DFT results

Crystal & Symmetry & System & Theory & Result \\
\hline
Rb2Li2ThO4 & C2/m & - & r²SCAN & lattice parameter a 12.98 Å; cell parameter along the b axis 3.669 Å; lattice constant c 8.706 Å; ρ 5.167 g/cc; mean NN distance 2.205 Å; angle β between the conventional lattice vectors a and c 131.8 ° \\
AlB4N5 & No. 160 & under biaxial strain of -1% in the (0001) plane & r²SCAN & lattice parameter a 2.645 Å; lattice constant c 32.93 Å; ρ 3.502 g/cc; mean NN distance 1.568 Å; shortest Al–neighbor distance in the first coordination shell 1.730 Å; distance from Al to its farthest first-shell neighbor 1.883 Å \\